First-principles data

Q: What does scalar-relativistic Hartree-Fock give for an isolated pair of neutral He and Cu atoms (lowest electronic state found, classical scattering by the repulsive part of the potential, by centre-of-mass energy) (remark: not checked against measurements)?
A: The σ<sub>MT</sub>(E = 100 eV) is 1.15 Å², the σ<sub>MT</sub>(E = 300 eV) is 0.555 Å², the σ<sub>MT</sub>(E = 1000 eV) is 0.224 Å² and the σ<sub>MT</sub>(E = 3000 eV) is 0.0810 Å².

Task: estimate the scalar-relativistic PBE0 result for the Ir + Ir system (two neutral atoms in free space) (CM-frame energies, classical scattering off the repulsive wall of the lowest electronic state found) (remark: not checked against measurements).
Answer: σ<sub>MT</sub>(E = 100 eV) 5.24 Å², σ<sub>MT</sub>(E = 300 eV) 3.64 Å², σ<sub>MT</sub>(E = 1000 eV) 2.23 Å² and σ<sub>MT</sub>(E = 3000 eV) 1.32 Å²

Task: estimate the scalar-relativistic LDA result for an isolated pair of neutral Sb and La atoms (lowest electronic state found, classical scattering by the repulsive part of the potential, by centre-of-mass energy) (remark: not checked against measurements).
Answer: σ<sub>MT</sub>(E = 100 eV) 6.14 Å², σ<sub>MT</sub>(E = 300 eV) 3.82 Å², σ<sub>MT</sub>(E = 1000 eV) 2.12 Å² and σ<sub>MT</sub>(E = 3000 eV) 1.13 Å²

Task: estimate the scalar-relativistic ωB97M-V result for an isolated neutral Na–Au atom pair (CM-frame energies, classical scattering off the repulsive wall of the lowest electronic state found) (remark: not checked against measurements).
Answer: σ<sub>MT</sub>(E = 100 eV) 3.80 Å², σ<sub>MT</sub>(E = 300 eV) 2.28 Å², σ<sub>MT</sub>(E = 1000 eV) 1.17 Å² and σ<sub>MT</sub>(E = 3000 eV) 0.584 Å²

Task: estimate the scalar-relativistic r2SCAN result for an isolated neutral Mn–Ni atom pair (CM-frame energies, classical scattering off the repulsive wall of the lowest electronic state found) (remark: not checked against measurements).
Answer: σ<sub>MT</sub>(E = 100 eV) 3.07 Å², σ<sub>MT</sub>(E = 300 eV) 1.91 Å², σ<sub>MT</sub>(E = 1000 eV) 1.04 Å² and σ<sub>MT</sub>(E = 3000 eV) 0.551 Å²

Task: estimate the scalar-relativistic Hartree-Fock result for an isolated neutral Ga–Tl atom pair (CM-frame energies, classical scattering off the repulsive wall of the lowest electronic state found) (remark: not checked against measurements).
Answer: σ<sub>MT</sub>(E = 100 eV) 4.87 Å², σ<sub>MT</sub>(E = 300 eV) 3.17 Å², σ<sub>MT</sub>(E = 1000 eV) 1.78 Å² and σ<sub>MT</sub>(E = 3000 eV) 0.981 Å²

Task: estimate the scalar-relativistic ωB97M-V result for an isolated neutral Ne–Cl atom pair (CM-frame energies, classical scattering off the repulsive wall of the lowest electronic state found) (remark: not checked against measurements).
Answer: σ<sub>MT</sub>(E = 100 eV) 2.31 Å², σ<sub>MT</sub>(E = 300 eV) 1.31 Å², σ<sub>MT</sub>(E = 1000 eV) 0.601 Å² and σ<sub>MT</sub>(E = 3000 eV) 0.238 Å²

Task: estimate the scalar-relativistic Hartree-Fock result for an isolated neutral Se–Ba atom pair (CM-frame energies, classical scattering off the repulsive wall of the lowest electronic state found) (remark: not checked against measurements).
Answer: σ<sub>MT</sub>(E = 100 eV) 5.61 Å², σ<sub>MT</sub>(E = 300 eV) 3.39 Å², σ<sub>MT</sub>(E = 1000 eV) 1.82 Å² and σ<sub>MT</sub>(E = 3000 eV) 0.946 Å²

Q: What does scalar-relativistic Hartree-Fock give for an isolated neutral Sn–Hg atom pair (CM-frame energies, classical scattering off the repulsive wall of the lowest electronic state found) (remark: not checked against measurements)?
A: The σ<sub>MT</sub>(E = 100 eV) is 5.91 Å², the σ<sub>MT</sub>(E = 300 eV) is 3.91 Å², the σ<sub>MT</sub>(E = 1000 eV) is 2.24 Å² and the σ<sub>MT</sub>(E = 3000 eV) is 1.26 Å².

Q: What does scalar-relativistic ωB97M-V give for an isolated neutral S–Br atom pair (CM-frame energies, classical scattering off the repulsive wall of the lowest electronic state found) (remark: not checked against measurements)?
A: The σ<sub>MT</sub>(E = 100 eV) is 3.82 Å², the σ<sub>MT</sub>(E = 300 eV) is 2.23 Å², the σ<sub>MT</sub>(E = 1000 eV) is 1.08 Å² and the σ<sub>MT</sub>(E = 3000 eV) is 0.512 Å².

Task: estimate the scalar-relativistic PBE0 result for an isolated neutral Cd–Tl atom pair (CM-frame energies, classical scattering off the repulsive wall of the lowest electronic state found) (remark: not checked against measurements).
Answer: σ<sub>MT</sub>(E = 100 eV) 5.87 Å², σ<sub>MT</sub>(E = 300 eV) 3.85 Å², σ<sub>MT</sub>(E = 1000 eV) 2.21 Å² and σ<sub>MT</sub>(E = 3000 eV) 1.24 Å²

Task: estimate the scalar-relativistic r2SCAN result for an isolated neutral Li–Ge atom pair (CM-frame energies, classical scattering off the repulsive wall of the lowest electronic state found) (remark: not checked against measurements).
Answer: σ<sub>MT</sub>(E = 100 eV) 1.67 Å², σ<sub>MT</sub>(E = 300 eV) 0.851 Å², σ<sub>MT</sub>(E = 1000 eV) 0.335 Å² and σ<sub>MT</sub>(E = 3000 eV) 0.127 Å²

Q: What does scalar-relativistic ωB97M-V give for an isolated neutral Si–Zr atom pair (CM-frame energies, classical scattering off the repulsive wall of the lowest electronic state found) (remark: not checked against measurements)?
A: The σ<sub>MT</sub>(E = 100 eV) is 3.86 Å², the σ<sub>MT</sub>(E = 300 eV) is 2.27 Å², the σ<sub>MT</sub>(E = 1000 eV) is 1.08 Å² and the σ<sub>MT</sub>(E = 3000 eV) is 0.512 Å².

Task: estimate the scalar-relativistic ωB97M-V result for an isolated neutral Mg–As atom pair (CM-frame energies, classical scattering off the repulsive wall of the lowest electronic state found) (remark: not checked against measurements).
Answer: σ<sub>MT</sub>(E = 100 eV) 3.08 Å², σ<sub>MT</sub>(E = 300 eV) 1.79 Å², σ<sub>MT</sub>(E = 1000 eV) 0.885 Å² and σ<sub>MT</sub>(E = 3000 eV) 0.404 Å²

Task: estimate the scalar-relativistic CCSD(T) result for an isolated neutral Na–Os atom pair (CM-frame energies, classical scattering off the repulsive wall of the lowest electronic state found) (remark: not checked against measurements).
Answer: σ<sub>MT</sub>(E = 100 eV) 3.66 Å², σ<sub>MT</sub>(E = 300 eV) 2.18 Å² and σ<sub>MT</sub>(E = 1000 eV) 1.12 Å²

Q: What does scalar-relativistic Hartree-Fock give for an isolated neutral Cl–Lu atom pair (CM-frame energies, classical scattering off the repulsive wall of the lowest electronic state found) (remark: not checked against measurements)?
A: The σ<sub>MT</sub>(E = 100 eV) is 4.27 Å², the σ<sub>MT</sub>(E = 300 eV) is 2.55 Å², the σ<sub>MT</sub>(E = 1000 eV) is 1.33 Å² and the σ<sub>MT</sub>(E = 3000 eV) is 0.688 Å².